Calculations on an atomically thin sheet of GaAlO₃ [#160] (N = 3 layers) with DFT (LDA) (remark: doubtful) yield a work function of 4.61 eV.

Calculations on B substituting for C (site 1 of 2) in Si3CGe2 [Cm] (1 in 6) with GFN1-xTB (tight binding) yield a DOS within ~0.4 eV of E_F of 0.141 states/eV per atom.

With PBE0@PBE, we obtain for YTeF(100) [#129] (8.1 Å thin film) an E_vac − E_VBM of 5.66 eV.

With SevenNet-0 (machine-learned potential), we obtain for ordered Mg₀.₂₅Zn₀.₇₅O [#8] a formation energy of -1.77 eV atom⁻¹.